crystal & system & theory & remark & result \\
\hline
non-crystalline SiCN hydrogenated to 39 at.% H (cell formula Si36N22C28H54) & reaction Si-CH3 + HBr → Si-Br + CH4 of one molecule with one Si-CH3 bond, molecule alongside one representative 1.86 Å linkage but not yet reacted, for attack on Si (linked to 2 N, 2 C) with C leaving (linked to 3 H, 1 Si, at 110°/111°/112° to the bond) & r2SCAN+rVV10 & the glass is a bond-switching model & Si(attacked)–C(leaving) distance 1.86 Å; separation between the Si under attack and the incoming molecule's Br 4.29 Å; Br–H distance (Br from the molecule, H the transferred atom) 1.44 Å; C(leaving)–H(transferred) distance 3.15 Å \\
OSG (SiCOH) with one methyl group per Si atom (modeled as Si22C22O33H66) & reaction Si-CH3 + HCl → Si-Cl + CH4 of one molecule with one Si-CH3 bond, molecule alongside one representative 1.84 Å linkage but not yet reacted, for attack on Si (linked to 3 O, 1 C) with C leaving (linked to 3 H, 1 Si, at 110°/111°/112° to the bond) & r2SCAN+rVV10 & the glass is a bond-switching model & Si(attacked)–C(leaving) distance 1.84 Å; separation between the Si under attack and the incoming molecule's Cl 4.02 Å; Cl–H distance (Cl from the molecule, H the transferred atom) 1.29 Å; C(leaving)–H(transferred) distance 3.90 Å \\
amorphous silicon oxycarbide with 9% C and no H (modelled as Si42C10O64) & reaction Si-C + NH3 → Si-NH2 + H-C of one molecule with one Si-C bond, at one 1.94 Å bond picked for a low transition state, with the attacked Si bonded to 3 O and 1 C, and the leaving C to 4 Si at angles of 106°, 110° and 114° to the bond, in the product & r2SCAN+rVV10 & the glass is a bond-switching model & Si(attacked)–C(leaving) distance 3.28 Å; separation between the Si under attack and the incoming molecule's N 1.69 Å; N–H distance (N from the molecule, H the transferred atom) 2.53 Å; C(leaving)–H(transferred) distance 1.09 Å \\
amorphous SiOCN with 11% H (modelled as Si40O40N18C10H14) & reaction Si-C + H2O → Si-OH + H-C of one molecule with one Si-C bond, at one 1.98 Å bond picked for a low transition state and for a low product, with the attacked Si bonded to 2 O, 1 N and 1 C, and the leaving C to 2 H and 2 Si at angles of 97°, 109° and 140° to the bond, in the product & r2SCAN+rVV10 & the glass is a bond-switching model & Si(attacked)–C(leaving) distance 3.49 Å; separation between the Si under attack and the incoming molecule's O 1.62 Å; O–H distance (O from the molecule, H the transferred atom) 2.46 Å; C(leaving)–H(transferred) distance 1.09 Å \\
organosilicate glass (SiCOH) with CH2 as a quarter of its bridges (modelled as Si32C16O48H32) & reaction Si-C + H2O → Si-OH + H-C of one molecule with one Si-C bond, at one 1.87 Å bond picked for a low product, with the attacked Si bonded to 2 O and 2 C, and the leaving C to 2 H and 2 Si at angles of 107°, 111° and 116° to the bond, with the molecule beside it, before it reacts & r2SCAN+rVV10 & the glass is a bond-switching model & Si(attacked)–C(leaving) distance 1.87 Å; separation between the Si under attack and the incoming molecule's O 4.89 Å; O–H distance (O from the molecule, H the transferred atom) 0.97 Å; C(leaving)–H(transferred) distance 6.27 Å \\
Si28B24N54C8H10 model of amorphous SiBCN with 8 at.% hydrogen & reaction Si-C + H2O → Si-OH + H-C of one molecule with one Si-C bond, product geometry, one site chosen for a low TS energy (before reaction: bond length 1.93 Å, Si under attack bound to 3 N and 1 C, departing C bound to 2 B and 2 Si at 95°, 112° and 129° from the bond) & r2SCAN+rVV10 & the glass is a bond-switching model & Si(attacked)–C(leaving) distance 3.04 Å; separation between the Si under attack and the incoming molecule's O 1.65 Å; O–H distance (O from the molecule, H the transferred atom) 1.97 Å; C(leaving)–H(transferred) distance 1.09 Å \\